First-principles data

Formula	Space group	Case	Functional	Calculated energy band gap [eV]	experiment
Cu3As	Pm-3m	-	AM05	0.82	-
InGa3As2Sb2	R3m	-3% biaxial strain in the (11-20) plane	DFT-r2SCAN	0.00	-
titanium disulphide	Pbca	-	revM06	2.75	TiS2 (CdI2 type, P-3m1): band gap = 0.3 eV (single crystal)
In2Al2PSbAs2	Pm	-	HSE03+SOC	0.99	-